Computed values

According to BEEF-vdW, Fe incorporated on the Ni sublattice (Fe_{Ni}) (site 1 of 2) in CaNi4O8 (R-3m, no. 166) (on 1 of 8 sublattice sites) has a net spin moment of the cell of 2.081 μB and a largest spin moment on one atom of 1.517 μB. According to r2SCAN+D3(BJ)-ATM, Ge substituting for As in Fr3Cu3As2 (R-3m) (1 in 8) has a net spin moment of the cell of 1 μB and a largest spin moment on one atom of 0.156 μB. According to r2SCAN+D3(BJ)-ATM, a neutral Zn-on-Sc antisite (Zn_{Sc}) in Sc4CdZnO8 (F-43m, no. 216) (28-atom simulation cell) has a net spin moment of the cell of 1 μB and a largest spin moment on one atom of 0.168 μB. According to rVV10, Br incorporated on the O sublattice (Br_{O}) in germanium(II) oxide (Pca21, no. 29) (on 1 of 16 sublattice sites) has a net spin moment of the cell of 1 μB and a largest spin moment on one atom of 0.109 μB. At the r2SCAN level, a neutral Se vacancy (V_{Se}) (site 4 of 4) in KCr5Se8 (C2/m, no. 12) (28-atom simulation cell) shows a net spin moment of the cell of 32 μB and a largest spin moment on one atom of 3.523 μB. According to HISS, a neutral Ga vacancy (V_{Ga}) (site 4 of 6) in Ga3NPAs (P3m1, no. 156) (36-atom simulation cell) (remark: doubtful) has a net spin moment of the cell of 1 μB. According to LDA, W substituting for Sn in rock-salt SnTe (Fm-3m) (1 in 16) (remark: doubtful: the moment doesn't fit the electron count, so bands are partly filled on this k-mesh) has a net spin moment of the cell of 2.518 μB and a largest spin moment on one atom of 1.606 μB. According to HISS, Bi substituting for Ge in GeCr2VSe6 (R3) (1 in 4) (remark: doubtful: the cells may be in different spin or electronic states, so their differences needn't come from the stated change) has a net spin moment of the cell of 35 μB and a largest spin moment on one atom of 3.243 μB. According to r2SCAN+D3(BJ), a neutral Cl vacancy (V_{Cl}) (site 1 of 2) in LaHCl2 (R3m, no. 160) (28-atom simulation cell) has a net spin moment of the cell of 1 μB and a largest spin moment on one atom of 0.064 μB. According to LDA, a neutral Sn vacancy (V_{Sn}) (site 1 of 2) in HfSn3O8 (Immm, no. 71) (24-atom simulation cell) has a net spin moment of the cell of 3.986 μB and a largest spin moment on one atom of 0.650 μB. At the WC level, Lu incorporated on the Ca sublattice (Lu_{Ca}) in scheelite-type calcium molybdate (I41/a, no. 88) (dopant: Lu, 12.5%) (remark: doubtful: the moment doesn't fit the electron count, so bands are partly filled on this k-mesh) shows a net spin moment of the cell of 0.865 μB and a largest spin moment on one atom of 0.250 μB. According to LDA, Bi incorporated on the Se sublattice (Bi_{Se}) in zinc blende magnesium selenide (F-43m, no. 216) (on 1 of 27 sublattice sites) has a net spin moment of the cell of 0.997 μB and a largest spin moment on one atom of 0.306 μB.